Compound & Space group & System & Theory & Remark & Result \\
\hline
BaIrGeO6 (11-20) surface & P312, no. 149 & d_slab = 5.1 Å & HSE06 hybrid DFT & not the ground state; doubtful: it includes the strain energy of another functional's geometry & surface energy 0.51 J/m² \\
MgIn2P2 (10-10) surface & P6_3/mmc, no. 194 & d_slab = 13.6 Å & DFT-LDA & - & work function φ 4.90 eV \\
Sr3Al2Ge2 & - & (010) film, t ≈ 7 Å, outermost Al atoms replaced with In & HSE06 hybrid DFT & - & calculated band gap E_g 0.00 eV \\
CaPt3PdB & P6/mmm & - & DFT (PBEsol) & - & heat of formation -0.65 eV per atom \\
NbIr2Cu & - & (100) film, approximately 8 Å in thickness, {110}-oriented with respect to the parent tetragonal axes & vdW-DF3-opt1 & - & DOS near E_F (about ±0.2 eV) 0.875 states/eV per atom \\
Sr5Ga2Sn & Fmmm, no. 69 & neutral Sn vacancy, 32 atoms per supercell & r2SCAN-L & - & DOS near E_F (about ±0.4 eV) 0.870 states/eV per atom \\
Co3NiAs3S5 & R3, no. 146 & Zn atom occupying a Co lattice site, substituted fraction x = 1/6 & r2SCAN+rVV10 & - & ΔE_sub 0.55 eV \\
CaMgP2Te3Se3 & P1 & - & r2SCAN+D3(BJ) & doubtful & electron band mass 0.62 m0 \\
InAl5 (110) surface & P4/mmm, no. 123 & d_slab = 6.3 Å & DFT (PBEsol) & - & work function φ 4.43 eV \\
Cs2PdH2 & Pnnm, no. 58 & - & PET-OMat-S+D3(BJ) (machine-learned potential) & - & lowest optical-branch frequency at the BZ center (negative for an imaginary mode) 27.22 cm⁻¹ \\
Sr2SI2 & C2/m, no. 12 & - & r2SCAN+D3(BJ) & - & lattice parameter along the a axis 7.737 angstrom; unit-cell edge length b 4.468 angstrom; length of lattice vector c 10.73 angstrom; ρ 4.130 g/cc; mean nearest-neighbour distance 3.140 angstrom; average distance from S to its 6 nearest neighbors 3.076 angstrom \\
Mg2Pt4Pd2B & - & (101) film, t_film ≈ 9 Å, surface ∥ parent {111}_cubic, outermost Mg → Hg & BEEF-vdW & - & work function φ 5.29 eV \\
Ba3Hg10In & C2/m, no. 12 & Au atom occupying a Hg lattice site (10-fold site), substituted fraction x = 1/20 & BEEF-vdW & doubtful: it includes the strain energy of another functional's geometry & ΔE_sub -0.44 eV \\
H6SeSBr2 & R3m, no. 160 & - & r2SCAN+D3(BJ) & doubtful: it relaxed to a cell whose proportions differ from the given one's by over 8% & elastic stiffness coefficient c33 15.42 GPa; elastic stiffness coefficient c44 10.20 GPa; E_mix (ref. H3SBr and H3SeBr, both R3m) 0.965 meV per atom; VRH Poisson's ratio 0.295 \\
Sr2Ni3 & - & (110) film, t ≈ 9 Å, outermost Sr atoms replaced with La & vdW-DF2 & - & DOS near E_F (about ±0.2 eV) 0.624 states/eV per atom \\
CaZnSbH & R-3m, no. 166 & - & DFT (PBEsol) & - & lowest optical-branch frequency at the BZ center (negative for an imaginary mode) 61.38 cm⁻¹ \\